DFT results

Calculations on V2W2AlC3 in No. 194 with r2SCAN yield a bulk modulus K of 252 GPa.
Calculations on Ba3TiO4(O2) in No. 140 with r2SCAN yield a bulk modulus K of 72 GPa.
With r2SCAN, we obtain for ZrNi4Cu in No. 216 a bulk modulus K of 195 GPa.
With r2SCAN, we obtain for SrO2·8H2O in No. 13 a bulk modulus K of 39 GPa.
With r2SCAN, we obtain for CdGeAs2 in No. 26 a bulk modulus K of 59 GPa. When CdGeAs2 (I-42d) is measured, the bulk modulus is 70 GPa.
Calculations on TiRe2 in No. 139 with r2SCAN yield a bulk modulus K of 288 GPa.
Calculations on Zn5InGaO8 in P21/m with r2SCAN yield a bulk modulus K of 156 GPa.
Calculations on BaRuGe in No. 129 with r2SCAN+rVV10 yield a bulk modulus K of 32 GPa.
With r2SCAN, we obtain for La2MnHfW6O24 in No. 1 a bulk modulus K of 56 GPa.
Calculations on Rb2Ti2O5 in No. 64 with r2SCAN yield a bulk modulus K of 41 GPa.
Calculations on Li8Cd4InSn2SbTe16 in No. 115 with r2SCAN+rVV10 yield a bulk modulus K of 28 GPa.
Calculations on Sc4Co7Ge6 in No. 229 with r2SCAN yield a bulk modulus K of 143 GPa.
With r2SCAN, we obtain for Zn3Ga10GeAs14 in No. 5 a bulk modulus K of 70 GPa.
Calculations on TaNi in No. 129 with r2SCAN yield a bulk modulus K of 228 GPa.
With r2SCAN+rVV10, we obtain for Na2Sr4Zn5Si5 in No. 160 a bulk modulus K of 44 GPa.
Calculations on Ta7WSi16 in No. 16 with r2SCAN yield a bulk modulus K of 179 GPa.